Calculated properties

| Compound | Symmetry | Method | Remark | Result |
|---|---|---|---|---|
| MoPdTe4 | P21/c | DFT (PBEsol) | - | lowest optical phonon at the zone centre (negative if imaginary) 61.24 cm⁻¹ |
| orthorhombic B4AlP3As2 | #44 | DFT (PBEsol) | - | lowest optical phonon at the zone centre (negative if imaginary) 126.0 cm⁻¹ |
| orthorhombic WNi | #51 | DFT (PBEsol) | - | lowest optical phonon at the zone centre (negative if imaginary) 57.91 cm⁻¹ |
| rhombohedral Ag3AuS2 | #155 | DFT (PBEsol) | - | lowest optical phonon at the zone centre (negative if imaginary) 40.60 cm⁻¹; mean electronic relative permittivity 9.161; long-wavelength refractive index (mean over directions) 3.027 |
| cubic RuCuZn2 | #225 | PET-OMAD-S (machine-learned potential) | - | lowest optical phonon at the zone centre (negative if imaginary) 160.6 cm⁻¹ |
| orthorhombic TaCoCu2 | #59 | SevenNet-l3i5 (machine-learned potential) | - | lowest optical phonon at the zone centre (negative if imaginary) 67.07 cm⁻¹ |
| Fe7Co | I4/mmm | EAM (force field) | - | lowest optical phonon at the zone centre (negative if imaginary) 159.3 cm⁻¹ |
| hexagonal MnPdNi6 | #187 | PET-OMat-S (machine-learned potential) | - | lowest optical phonon at the zone centre (negative if imaginary) 109.1 cm⁻¹ |
| monoclinic VSn3S4Te4 | #5 | MACE-MPA-0 (machine-learned potential) | - | lowest optical phonon at the zone centre (negative if imaginary) 35.42 cm⁻¹ |
| hexagonal Hf6CuTeSe | #174 | SevenNet-l3i5 (machine-learned potential) | - | lowest optical phonon at the zone centre (negative if imaginary) 55.19 cm⁻¹ |
| SrMoSe3 | Pm-3m | DFT (PBEsol) | - | lowest optical phonon at the zone centre (negative if imaginary) -78.47 cm⁻¹ |
| tetragonal K2PbBr6 | #87 | PET-OMat-S+D3(BJ) (machine-learned potential) | - | lowest optical phonon at the zone centre (negative if imaginary) 17.28 cm⁻¹ |
| rhombohedral CaZnSeTe | #160 | AM05 | - | lowest optical phonon at the zone centre (negative if imaginary) 23.48 cm⁻¹ |
| cubic Si3As4 | #215 | DFT (PBEsol) | - | lowest optical phonon at the zone centre (negative if imaginary) 89.25 cm⁻¹ |
| cubic RbBaP | #216 | DFT (PBEsol) | - | lowest optical phonon at the zone centre (negative if imaginary) 86.81 cm⁻¹; onset of strong absorption (10 per μm) 1.914 eV; reflectance at 589 nm 33.53 %; refractive index at 589 nm 3.535; extinction coefficient at 589 nm 0.841; refractive index at 193 nm 1.144 |
| Y4PtAl3 | Pmm2 | MACE-MPA-0 (machine-learned potential) | - | lowest optical phonon at the zone centre (negative if imaginary) 43.04 cm⁻¹ |
| monoclinic NbVIr10 | #12 | PET-MAD-S 1.6 (machine-learned potential) | - | lowest optical phonon at the zone centre (negative if imaginary) 80.84 cm⁻¹ |
| cubic Pt7Si | #225 | GFN1-xTB (tight binding) | - | lowest optical phonon at the zone centre (negative if imaginary) -160.5 cm⁻¹ |
| monoclinic NiAu2Sn4 | #12 | MACE-MPA-0 (machine-learned potential) | - | lowest optical phonon at the zone centre (negative if imaginary) 38.06 cm⁻¹ |
| orthorhombic Nb2Ru5Ir | #47 | PET-OMat-S (machine-learned potential) | - | lowest optical phonon at the zone centre (negative if imaginary) 109.4 cm⁻¹ |
| tetragonal Y3AgO | #127 | DFT (PBEsol) | - | lowest optical phonon at the zone centre (negative if imaginary) 63.75 cm⁻¹ |
| Ta3W6Mo2 | C2/m | DFT (PBEsol) | - | lowest optical phonon at the zone centre (negative if imaginary) 62.50 cm⁻¹ |
| Ti2FeAuCo2Al2 | P-4m2 | SevenNet-l3i5 (machine-learned potential) | not the ground state; doubtful: it relaxed to a cell whose proportions differ from the given one's by over 8% | lowest optical phonon at the zone centre (negative if imaginary) 70.66 cm⁻¹ |
| tetragonal W3Ru4Ti | #139 | HSE06 hybrid DFT | - | lowest optical phonon at the zone centre (negative if imaginary) 82.47 cm⁻¹ |